First-principles data

crystal	space group	system	method	remark	result
Ni2GeSi	P21	(001) surface, 13.8 Å film	GGA-PBEsol	-	WF 4.6 eV
Sn3GeO8	Cmmm	Nb substituting for Sn (site 1 of 2), 1 in 6	HSE	doubtful: the moment doesn't fit the electron count, so bands are partly filled on this k-mesh	calculated widest gap in the density of states around EF 2.720 eV; calculated ε(lowest unoccupied) − ε(highest occupied) 0.000 eV; net μ_spin per cell 0.750 μ_B; maximum local spin moment 0.603 μ_B